{"compound": "CdPb4Se5", "space_group": "I4/mmm, tetragonal", "system": "ε_biax = +2% in the (110) plane, all other strains zero", "method": "DFT (PBEsol)", "remark": "doubtful: the gap is so narrow that the bands may be inverted", "direction-averaged hole mass mh (harmonic mean) [m₀]": 0.201}
{"compound": "zinc telluride (ZnTe)", "space_group": "Pnma, orthorhombic", "system": "at a pressure of 1 GPa", "method": "r2SCAN meta-GGA", "direction-averaged hole mass mh (harmonic mean) [m₀]": 0.300, "observed": "ZnTe (F-43m) at ambient pressure: hole mass 0.65 m_e (298 K)"}
{"compound": "PbCd3SeTe3", "space_group": "Pmm2", "system": "-0.5% biaxial strain in the (001) plane", "method": "HSE06 hybrid DFT", "remark": "doubtful: two programs disagree under PBEsol", "direction-averaged hole mass mh (harmonic mean) [m₀]": 1.377}
{"compound": "C4H10", "space_group": "P2_1/c, monoclinic", "system": "at a pressure of 1 GPa", "method": "DFT (PBEsol)", "direction-averaged hole mass mh (harmonic mean) [m₀]": 3.491}